Simulation summary

When Y2BeO4 [Pnma] is calculated with r2SCAN+rVV10, the formation energy per atom is -3.6 eV atom⁻¹. We ran r2SCAN+rVV10 on SO₂ [Aea2, no. 41] and found that its bulk modulus B is 12 GPa. We ran DFT (r2SCAN) on a (211) slab of Ir₃Hf [Pm-3m, no. 221] and found that its vacuum work function is 4.5 eV. When ZnSrO₂ [Pnma, no. 62] is calculated with r2SCAN+rVV10, the density is 5.65 g/cm3, the decomposition energy ΔEd (compound minus competing phases) is -14 meV atom⁻¹ and the E_coh per atom is 4.69 eV atom⁻¹. When ScAsTe [Pnma, no. 62] is calculated with hybrid DFT (HSE06), the theoretical Eg^dir is 0.58 eV. When La2Mn2Si2N [C2/m] is calculated with r2SCAN+DMFT at 600 K with no U on the anions and a fixed double counting, paramagnetic, from the conductivity under 0.5 eV, the DMFT plasma energy from the partial conductivity sum rule with a cutoff of 0.5 eV is 3.01 eV. When Hf5NiSb3 [P63/mcm] is calculated with DFT (r2SCAN), the average volume per atom is 20 Å^3/atom. We ran DFT (r2SCAN) on ScHo₃O₆ [R-3, no. 148] and found that its lattice thermal conductivity along the most conductive direction at 300 K (BTE, r2SCAN) is 12.94 W m-1 K-1. When Mg₂GeSiAs₄ [I-4, no. 82] is calculated with r2SCAN+rVV10, the density is 3.92 g/cm3, the decomposition energy ΔEd (compound minus competing phases) is 6 meV atom⁻¹ and the E_coh per atom is 3.47 eV atom⁻¹. When Co₄Fe₅ [I4/mmm, no. 139] is calculated with DFT (r2SCAN), the largest atom-resolved magnetic moment is 3.03 μ_B, the spontaneous magnetization is 2.44 T, the magnitude of the spin polarization at the Fermi level is 40 % and the energy by which FM order is favored over the best competing order is 208 meV per magnetic atom. When ZnLaCsTe₃ [Cmcm, no. 63] is calculated with Boltzmann equation in r2SCAN+rVV10, the ratio of coherence conductivity κc to total lattice thermal conductivity κL at 300 K (BTE with the r2SCAN functional) is 10.75 %, the max/min LTC anisotropy at 300 K (DFT-r2SCAN + BTE) is 3.61, the worst-direction phonon thermal conductivity kph at 300 K (Boltzmann transport, r2SCAN) is 0.39 W m-1 K-1, the r2SCAN BTE mode-averaged phonon linewidth normalized by frequency at 300 K is 3.08 % and the κl,avg (300 K, phonon BTE, r2SCAN) is 0.86 W m-1 K-1. When FeMnB₂ [Amm2, no. 38] is calculated with r2SCAN+DMFT at 600 K with a fixed double counting, the relative resistivity variation (assumed scattering rate 1/τ → 0.1/τ) is 17 % and the paramagnetic-state electron thermal conductivity at 600 K from dynamical mean-field theory is 14.5 W m-1 K-1. When the (011) surface of Ta3C2 [Immm] is calculated with DFT (r2SCAN), the vacuum work function is 3.7 eV. When orthorhombic BaSi₂ is calculated with DD-r2SCANH with spin-orbit coupling, the offset of the lowest direct gap above the band gap computed with DD-r²SCANH is 0.14 eV. When NiFeSb [F-43m, no. 216] is calculated with DFT (r2SCAN), the largest atom-resolved magnetic moment is 3.31 μ_B, the spontaneous magnetization is 0.00 T, the magnitude of the spin polarization at the Fermi level is 0.00 % and the energy by which FM order is favored over the best competing order is -108 meV per magnetic atom. When NiFeSb (F-43m) is measured, the saturation moment per atom is 0.787 μB (C1_b half-Heusler). We ran DFT (r2SCAN) on VNi15Al4 [P4/mmm] (remark: the magnetic order is undecided) and found that its magnetic moment per atom is 0.1 μB/atom.